{"compound": "triclinic Au1 Cs2 N12 Ti9", "space_group": "P-1, No. 2", "method": "r2SCAN", "shear modulus G [GPa]": 33, "E-modulus [GPa]": 83}